Simulation summary

We ran r²SCAN on Pr3Tl5 (space group Cmcm) and found that its D(EF) with spin-orbit interaction is 0.52 per eV per atom.
When Rh2Pt2Cu (space group C2/m) is calculated with r²SCAN, the D(EF) with spin-orbit interaction is 1.24 per eV per atom and the cohesive energy with SOC is 4.99 eV atom⁻¹.